Calculated properties

## 4H-silicon carbide, nickel in an interstitial position, 4H polytype, neutral, averaged over directions
HSE06 (partly with r2SCAN force constants) + T-matrix and Boltzmann transport results
remark: the same calculation in r2SCAN missed its lab check; rough, as it's largely extrapolated to long waves; from a small supercell, whose images affect the defect strongly
lattice thermal conductivity at 300 K for a defect concentration of 1 × 10²¹ cm⁻³: 79.1 W/(m·K)